DFT results

freestanding (011)-oriented ZrO₂ thin film 8 cation layers thick, cut from the ferroelectric orthorhombic Pca2_1 phase, ε_biaxial = -1.5%, bare slab, polar axis ∥ [001] by LDA on r2SCAN+rVV10 geometries (remark: not checked against measurements) → energy of the equally strained crystal that it was cut from relative to the bulk monoclinic (P21/c) phase without strain 34.3 meV per cation